zinc-blende manganese monoselenide(110) slab [F-43m], MnSe termination above MnSe; DFT-r2SCAN; E − E_VBM of occupied surface states 0.21 eV; direction-averaged surface stress (tensile positive) 0.2 N/m
Ba8 H2 O1 Sb4(101) slab [I4/mmm], half a layer of BaO termination above Ba; r2SCAN+rVV10; E − E_VBM of occupied surface states 0.19 eV; direction-averaged surface stress (tensile positive) 0.2 N/m
gold(III) phosphate(001) slab [C2/c], half a layer of Au termination above O; DFT-r2SCAN; E − E_VBM of occupied surface states 0.15 eV; offset of the empty surface band minimum below the bulk CBM 1.42 eV; direction-averaged surface stress (tensile positive) 0.0 N/m
Gd1 H1 O5 S1(10-2) slab [P2_1/c], O termination above O and H; DFT-r2SCAN; E − E_VBM of occupied surface states 0.52 eV; direction-averaged surface stress (tensile positive) 1.2 N/m